Y2CuSi3 [P6/mmm] | r2SCAN | formation energy per atom: -0.79 eV/atom
tetragonal RaPd2Bi2 [P4/nmm] | r2SCAN | magnetic moment per atom: 0.00 Bohr magnetons per atom
Ca2AgReO6 [P21/c] | r2SCAN | mean atomic volume: 12.8 Å3/atom
Cs3CuPdS4 [Cmc21] | r2SCAN | magnetic moment per atom: 0.00 Bohr magnetons per atom